Calculated properties

Formula, Symmetry, Theory, Remark, Bulk modulus [GPa]
MoIrCo3Ni3, "P-4m2, No. 115", r2SCAN meta-GGA, doubtful, 224